Calculated properties

SH on N's site in free-standing monolayer h-BN; rev-vdW-DF2 (remark: not checked against measurements); formation energy when neutral (from α-S, H2 gas and N2 gas) 3.27 eV
near-interface Si dangling bond (back bonds: 2 Si, 1 O) in Al2O3 on Si(001), 0.6 Å into the Si from interface 2, the lower (001) face of Si against Al2O3, total charge 0, reaction: Si• + H2O → Si-OH + H; r2SCAN+rVV10 (remark: one path at one site in one model; a route with other bond changes is lower; the released atom ends up bonded, not free; not checked against measurements); energy at the top of the minimum-energy path relative to the unreacted neutral dangling bond and isolated H2O 0.25 eV
amorphous InGaZnO4 with 6.9 OH per nm², surface O atom (bonded to H and In, and to Al of the adsorbate; 0.2 Å above the adsorbate-free surface's top heavy atom) beside intact adsorbed AlMe2Cl, coverage 0.86 per nm²; r2SCAN ΔSCF on r2SCAN+rVV10 geometries (remark: its lab check passed, but had no case like this; one small patch, and a learned potential made the glass; the surface is metastable, as it has a lower form; a bond of the surface opens); BE(O 1s) relative to E_vac of the surface prior to adsorption (single-line experimental calibration) 537.36 eV; O 1s core-level shift with respect to the substrate line 2.81 eV; O 1s XPS shift due to initial-state effects, measured from the substrate's own peak 1.31 eV; final-state contribution to the O 1s core-level shift relative to the substrate peak 1.50 eV
amorphous Si3N4 with 4.3 NH2 and 4.3 NH per nm², carrying the product of Mo(cht)(CO)3 → Mo(cht)(CO)2* + CO, reaction Mo(cht)(CO)2* + H2 → Mo(cht)(CO)(H2)* + CO, 1.16 nm² cell; r2SCAN+rVV10 (remark: its edge-sharing tetrahedra may be unusually reactive; one patch of a glass that a learned potential made; the slab has a lower form); Mo–H bond length of the newly formed bond in the product 1.82 Å
scission of SiH2* into SiH* and H* on the (011) face of PtSi terminated by Si (axes b < a < c); rev-vdW-DF2; Si–H distance in the transition state, breaking bond 1.89 Å; abs(ν_imag) at the TS, rigid slab 478 cm-1; net adsorbate charge at the transition state from Bader analysis 0.08 e; E_ZPE(TS) − E_ZPE(IS) -0.10 eV
CH2CCC(ads) → CHCCC(ads) + H(ads) on the Ru(0001) surface; harmonic transition-state theory on optB88-vdW//rev-vdW-DF2 (remark: the same calculation in rev-vdW-DF2 missed its lab check on barriers); base-10 logarithm of the forward reaction rate constant in s⁻¹ at 200 °C 7.1; base-10 logarithm of the forward reaction rate constant in s⁻¹ at 300 °C 8.2; base-10 logarithm of the forward reaction rate constant in s⁻¹ at 400 °C 9.0; 300 °C reverse rate constant per site at unit coverages, log10(k/s⁻¹) 6.7
Lu_ad on Lu-terminated LuSi(010) (CrB type), ideal cut, lowest-energy termination; RPBE + transition-state theory with r2SCAN vibrations (remark: the same calculation in r2SCAN missed its lab check on pure metals' adatoms; uses lower magnetic states in which it wasn't relaxed; this ideal face wouldn't be stable in equilibrium); log10 of the single-defect diffusivity in the [001] direction in cm² s⁻¹ at 300 °C -6.6; lg(δD) for surface mass transport parallel to [001], δD in cm³/s, T = 100 °C, stoichiometric crystal -45.3; lg(δD) for surface mass transport parallel to [001], δD in cm³/s, T = 300 °C, stoichiometric crystal -32.7; lg(δD) for surface mass transport parallel to [001], δD in cm³/s, T = 400 °C, stoichiometric crystal -29.3
MoO2I2* on Mo(111); detailed balance with unit sticking on rev-vdW-DF2 (remark: this method missed its lab check on binding energies; a bond is so stretched that an adsorbate may be little more than its pieces; some starts fell apart, so it may be short-lived); lg(k_des/s⁻¹) at T = 200 °C -58.4; lg(k_des/s⁻¹) at T = 300 °C -45.0; lg(k_des/s⁻¹) at T = 400 °C -35.6
near-interfacial H_i defect in an a-HfO2/a-InGaZn4O7 stack, 3.4 Å into the amorphous InGaZn4O7 from interface 1, bonded to 1 O at charge +1, bonded to 2 Zn at charge -1; r²SCAN (remark: one site in one model; shallow levels aren't counted); most stable charge state over the full E_F range of the a-InGaZn4O7 bandgap 1 e
H-terminated Si(100)-(2×1) (one H per dimer atom), band of the Si-H stretch of SiH bonded to three Si (3 modes per cell) at the reacting site before the step Si-H* + Hf(NEtMe)4 → Si-Hf(NEtMe)3* + HNEtMe, 1.2 nm² cell; GGA-PBEsol (remark: not checked against measurements; rough, from few k-points); per-cell infrared absorption intensity summed over x and y in the surface plane 56 km/mol
unsupported (0001) nanosheet of 6 cation layers taken from the wurtzite polymorph of ZnO (P6_3mc), 2×2 cell, with 2 × (Cl⁻ added on the positive face and H⁺ added on the negative face) per 36 Å² cell; r2SCAN+rVV10 (remark: not checked against measurements; sensitive to the arrangement of H; the k-mesh can miss a band edge); ionization energy I at the face with positive polarization charge 7.16 eV; ionisation potential at the negatively polarised face 4.73 eV; electron affinity (positive polarization face) 5.82 eV; depth of the conduction band minimum below the vacuum level of the negative polar face 3.39 eV; calculated band-gap energy (counting any surface states) 1.3 eV
TiN (Fm-3m), Si migration by the interstitial mechanism; r²SCAN (remark: not checked against measurements); activation energy for migration in three dimensions 2.35 eV; highest saddle-point energy along the Si diffusion path relative to bulk Si 10.74 eV
Ni_Se point defect in suspended monolayer 2H-WSe2; r2SCAN+rVV10; lowest-energy charge state for a mid-gap Fermi level 0.00 e
MeSO3H adsorbed on amorphous SiO2 with 4.1 Si-CH3 per nm², coverage 0.69 per nm², intact; r2SCAN+rVV10 (remark: one small patch, and a learned potential made the glass); Bader charge on the adsorbate (net, positive for electron loss) -0.04 e; adsorption-induced change in vacuum level, ΔE_vac 0.48 eV
amorphous gallium zinc oxide (2:1 Ga:Zn) with one O replaced by N, at an O site originally bonded to Ga at 1.85 Å, Ga at 1.90 Å, Ga at 1.90 Å, Fermi level at the conduction band minimum, against ½N2 and ½O2; DD-PBE0 (remark: a learned potential made the glass; not checked against measurements, and a related check on crystals missed; a single hole may be bound too weakly; one site in one model); formation energy in charge state 0 4.46 eV
m-hafnia, Sn dopant on a Hf site, in its lowest form at each charge; HSE (remark: not checked against measurements); relaxation volume in charge state 0 0.1 Å3; dE_f/dε for biaxial strain in the (001) plane, tension positive, q = 0 32 meV/%; formation energy change per unit tensile strain under [100] uniaxial stress, defect charge 0 2 meV/%
amorphous In-Ga-Zn-O (In:Ga:Zn = 1:3:6), O atom (neighbours Ga at 1.78 Å (which has 3 O), Zn at 1.90 Å (4 O), Zn at 1.97 Å (5 O); 2.91 Å from the defect) at an O vacancy (charge +1; the missing O was bonded to 1 Ga and 3 Zn; nearest metals Ga at 1.8 Å, Zn at 1.9 Å, Zn at 2.1 Å, Zn at 2.6 Å and Zn at 3.3 Å); LAK on r2SCAN geometries (remark: a learned potential made the glass; this form is never the stable one in HSE06); integrated s spin density within the atom's PAW sphere 0.005 electrons; p component of the local spin magnetization in the PAW sphere 0.078 electrons
aqueous-phase acidic hydrolysis of the silicon–nitrogen bond by H3O⁺ in silicon nitride modeled as the Si(OH)3-NHSiF3 cluster, 3 further explicit waters, etchant at 1 mol/L, associative path; ωB97M-V/SMD//B3LYP-D4 (remark: this method missed its lab check; probably too high, as the hydronium must stay beside the bond); electronic energy ΔE of the prereaction complex referenced to the free reactants -39.4 kJ mol⁻¹; relative electronic energy of TS1 (Si–O bond forming, separated reactants = 0) 12.5 kJ mol⁻¹; electronic energy ΔE of the addition intermediate referenced to the free reactants -29.0 kJ mol⁻¹; ΔE(TS2, Si–N cleavage + H transfer) vs. separated reactants -12.0 kJ mol⁻¹; electronic energy of the post-reactive complex measured from the reactants at infinite separation -61.1 kJ mol⁻¹
free-standing ZrO2 slab (parent phase: polar orthorhombic Pca21, orientation: (101), cation layers: 8), polar axis c, with 2 H2O taken up on each face and 1 × (H⁺ taken off on the positive face and H⁺ added on the negative face) per 37 Å² cell; r2SCAN+rVV10 (remark: not checked against measurements); d_1,2 (cation layers numbered from the P+ surface) 1.730 Å; d_2,3 (cation layers numbered from the P+ surface) 1.885 Å; d_3,4 (cation layers numbered from the P+ surface) 1.802 Å; d_4,5 (cation layers numbered from the P+ surface) 1.843 Å; d_5,6 (cation layers numbered from the P+ surface) 1.820 Å; d_6,7 (cation layers numbered from the P+ surface) 1.841 Å
hydrogen-covered (000-1) surface of 4H-SiC, neutral O atom on C's site, 0.98 nm² cell; r2SCAN+rVV10 (remark: includes a rearrangement of the surface; its k-points omit Γ, so the gap may be too wide); calculated gap of the thin slab with its surface states (with O in the fifth atomic layer) 0.93 eV
hexagonal aluminum nitride (P63mc), wurtzite structure, in shear on (0001) along [1-100], other stresses relaxed; r²SCAN; lowest vibrational frequency of a small supercell strained 24.5% in shear (rigid translations removed, imaginary shown as negative) 3.25 THz
short-circuited metal-insulator-metal stack (metal: Al(111), insulator: wurtzite Al0.67Sc0.33N(0001)), 8 cation planes thick, ordered alloy with zigzag chains of the rarer cation, fcc Al strained to fit the film, abrupt single-domain model, with 1/3 H added for each outermost cation at its top interface, polarized away from the top interface; PBEsol on r2SCAN+rVV10 geometries (remark: not checked against measurements; an electrode reconstructed; an electrode reconstructed in the reference capacitor; includes any change in the interface's reconstruction); energy change from the stoichiometric interface (relative to H2 at 0 K, uncorrected) 0.06 eV per H added
•Ge≡Ge3 defect near the GeO2/Ge(001) interface in model 2, 0.2 Å into the Ge from interface 2, total charge 0, reaction: Ge• + H2 → Ge-H + H; r2SCAN + harmonic transition-state theory (remark: one path at one site in one model; the released atom ends up bonded, not free; only H's modes are counted; no tunnelling; not checked against measurements); k_H/k_D for the forward reaction at 125 °C 4.9; k_H/k_D for the forward reaction at 400 °C 2.9; reverse H/D kinetic isotope effect at 125 °C 3.7; reverse H/D kinetic isotope effect at 400 °C 2.1
initially bare α-Al2O3(0001), after adsorbing 10.2 HCl per nm², removal of one surface atom as H2O(g), 1.37 nm² cell; HSE06//r2SCAN+rVV10 (remark: not checked against measurements; a rebuilt layer, which a real surface needn't reach; an upper bound); E_removal (easiest site found, any ligands from the surface) 1.53 eV
gas-phase reaction B(tBu)3 → B(tBu)2 + tBu; ωB97M(2)//PBE0-D3(BJ) (remark: not checked against measurements); enthalpy of bond dissociation at 298 K 318.8 kJ mol⁻¹
I* on O-precovered, Co/Si-terminated CoSi(100) (7.7 O/nm²), 1.17 nm² cell; rev-vdW-DF2 (remark: this method missed its lab check on clean surfaces; the surface itself rearranges; the layer rearranges into a lower form than its reference; the layer has a lower arrangement that the search missed); adsorbate binding energy (negative = attractive) -2.65 eV; change in adsorbate binding energy from the clean surface (positive = weakened, negative = strengthened) 0.05 eV
hexagonal La7Pd3 (P63mc), r2SCAN structure; PBEsol + Boltzmann transport with a constant mean free path (remark: not checked against measurements); [ρ(B) − ρ(0)]/ρ(0) (orbital, B ⊥ J, mean of three axes, Bλ = 100 T nm) 4.8 %; [ρ(B) − ρ(0)]/ρ(0) (orbital, B ⊥ J, mean of three axes, Bλ = 1000 T nm) 130 %; longitudinal orbital magnetoresistance Δρ/ρ at Bℓ = 100 T nm, averaged over three axes 2.4 %; longitudinal orbital magnetoresistance Δρ/ρ at Bℓ = 1000 T nm, averaged over three axes 41 %
wurtzite Al0.75Sc0.25N with Hf on 6.25% of the cation sites and compensating vacancies on 2.08% of the cation sites, (0001) film at 0% biaxial strain, one quasi-random Al32Sc12Hf3N48 cell; r²SCAN (remark: not checked against measurements); stiffened longitudinal acoustic velocity along c 8.32 km/s
Al(CH3)2F adsorbate on Al3Ta(110), Al-terminated; rev-vdW-DF2; ΔE_ZPE upon adsorption 0.03 eV; Bader charge on the adsorbate (net) -0.89 e; adsorption-induced work function shift Δφ for a surface area of 1.4 nm² per adsorbate -0.02 eV; maximum harmonic vibrational wavenumber of the adsorbate 2995 cm-1
amorphous In-Ga-Zn oxide (In:Ga:Zn = 2:1:1), O atom (neighbours Zn at 2.04 Å (which has 4 O), In at 2.18 Å (5 O), In at 2.20 Å (5 O), In at 2.25 Å (6 O)), defect-free, quenched sample 3; LAK ΔSCF on r2SCAN geometries (remark: not checked against measurements; a learned potential made the glass); oxygen 1s core-level binding energy minus its mean value in the film without defects 0.14 eV
alpha-SnO (P4/nmm), Au on Sn's site; r2SCAN+rVV10 with HSE06 band edges + a hydrogenic model with r2SCAN's band mass (remark: an unsure finite-size correction; spin-orbit coupling matters here, and is left out; less sure for a partly filled d or f shell; this method missed its lab check); (-1/0) level relative to the valence band maximum 0.11 eV; (-1/0) level's depth below the conduction band minimum 0.16 eV
monoclinic HZO (Pc), Y dopant on a Zr site, polar orthorhombic phase, Hf and Zr in alternate (001) planes, charge -1, atom: Hf with 7 O at 2.04 to 2.28 Å, 3.7 Å from the defect; HSE06 ΔSCF on r2SCAN geometries (remark: such values missed their lab check, which had only other elements; the frozen core may make Hf's shifts 10 to 20% too large); ΔE_B(Hf 4f) relative to the perfect crystal -0.24 eV